DFT results

Calculations on an ordinary Ge–Ge bond in the vicinity of the interface of nitrided GeO<sub>2</sub> with (001) germanium (1.1 Å into the Ge from interface 2, at a site bonded to 3 Ge + 1 N) with DFT (r2SCAN) (remark: one site in one model; shallow levels aren't counted) yield a charge state of lowest formation energy over the whole Ge band gap of 0.00 e.